DFT results

Q: What does HSE06 give for Ga2ZnO4 in I41/amd?
A: The calculated largest energy gap near the Fermi level is 4.354 eV and the calculated occupied-unoccupied gap is 4.354 eV.

Q: What does PBEsol give for V_Ti⁰ in Nb3Ti2CN4 in P-6m2 (supercell of 40 atoms)?
A: The mean density of states in a window of roughly ±0.4 eV centred on EF is 0.356 states/eV per atom.

Task: estimate the r2SCAN result for the MoW4Nb3 (110) surface in P4mm (9.0 Å slab).
Answer: calculated band gap Eg 0.0 eV

Q: What does ωB97X give for Sb_Bi in BiTeO3I in P21/c (sublattice concentration 1/4)?
A: The calculated largest energy gap near the Fermi level is 7.566 eV and the calculated occupied-unoccupied gap is 7.566 eV.

Q: What does SOGGA give for Fe_Ni in Al10NiMo in R-3 (sublattice concentration 1/4)?
A: The substitution energy is -0.3 eV.

Task: estimate the r2SCAN result for Bi_Sc (next to 3 Ge, 10 Sc and 2 Te) in Sc10Ge3Te3 in P-62m (sublattice concentration 1/20).
Answer: substitution energy 1.9 eV

Q: What does PBEsol give for Zn2Hg2S3Se in Cm?
A: The lowest optical phonon frequency at Γ (imaginary shown as negative) is 23.66 cm^-1.

Q: What does r2SCAN give for Ge_C (site 6 of 7) in Ta2Nb3V2C7 in R3m (x_Ge = 4.76%)?
A: The mean density of states in a window of roughly ±0.4 eV centred on EF is 0.423 states/eV per atom.

Task: estimate the r2SCAN result for the GaCu2PdSc4 (10-10) surface in R-3m (5.3 Å slab).
Answer: mean density of states in a window of roughly ±0.2 eV centred on EF 0.866 states/eV per atom

Q: What does r2SCAN give for the (010) surface of HfVO4 in P21/c (7.7 Å film)?
A: The EA is 5.1 eV.

Q: What does PBEsol give for Hf_Zr in CoTi4Zr in P4/mmm (sublattice concentration 1/4)?
A: The substitution energy is 0.1 eV.

Task: estimate the r2SCAN result for Ge6Si9Sb in C2/m (distant dopant pair).
Answer: calculated largest energy gap near the Fermi level 0.343 eV and calculated occupied-unoccupied gap 0.000 eV

Task: estimate the vdW-DF3-opt1 result for W6As11Br in Cm.
Answer: mean density of states in a window of roughly ±0.4 eV centred on EF 0.492 states/eV per atom

Q: What does rev-vdW-DF2 give for Sc_V in 2H-VS2 (sublattice concentration 1/8)?
A: The substitution energy is -0.1 eV.

Task: estimate the vdW-DF3-opt2 result for Ga2Au2ZrMg2 in C2/m.
Answer: mean density of states in a window of roughly ±0.4 eV centred on EF 0.436 states/eV per atom

Q: What does r²SCAN+rVV10 give for the (110) surface of V2Mn3Al in P4/mmm (8.1 Å film) (remark: doubtful)?
A: The total magnetic moment per atom is 0.9 Bohr magnetons per atom.

Task: estimate the PBEsol result for the AgBa5 (110) surface in P4/mmm (11.7 Å slab).
Answer: mean density of states in a window of roughly ±0.2 eV centred on EF 1.464 states/eV per atom

Q: What does PBEsol give for Pb_Ti (site 1 of 3) in Cr3Ti3HfN7 in R3m (x_Pb = 11.1%)?
A: The length of lattice vector a is 3.034 Å, the c-axis length is 50.53 Å, the avg. dopant–NN distance (6 neighbors) is 2.359 Å and the relative variation of the volume per atom is 3.776 %.

Task: estimate the r2SCAN result for Cs_Ba (12-fold site) in Nb2Ba2O7 in P21 (sublattice concentration 1/8).
Answer: avg. dopant–NN distance (12 neighbors) 3.231 Å

Task: estimate the WC result for Zn_Ga (site 4 of 5) in Ga5In3P7As in Pmm2 (sublattice concentration 1/10).
Answer: calculated largest energy gap near the Fermi level 0.825 eV and calculated occupied-unoccupied gap 0.000 eV

Q: What does GFN1-xTB (tight binding) give for Al2Ti8C3N3 in P-3m1?
A: The C11 is 325.8 GPa, the C12 is 124.3 GPa, the C13 is 117.0 GPa, the C33 is -18.69 GPa and the C44 is 101.7 GPa.

Task: estimate the r2SCAN result for Zn substituting for In in InNbO4 in P2/c (1 in 4).
Answer: length of lattice vector a 4.818 Å, lattice parameter b 5.803 Å, c-axis length 5.120 Å, avg. dopant–NN distance (6 neighbors) 2.124 Å and relative variation of the volume per atom -1.364 %

Q: What does PBEsol give for the (110) surface of CuInSn in F-43m (4.5 Å film) (remark: doubtful)?
A: The mean density of states in a window of roughly ±0.2 eV centred on EF is 0.366 states/eV per atom.

Task: estimate the AM05 result for PtCa3Sr in Pm-3m.
Answer: Poisson's ratio from the Hill-averaged bulk and shear moduli 0.258